Calculated properties

CsLiSn2 (space group Fd-3m), (100) surface by DFT-r2SCAN => specific surface energy 0.26 J/m2
PdAu (space group I4_1/amd, No. 141), (112) surface by DFT-r2SCAN => specific surface energy 1.25 J/m2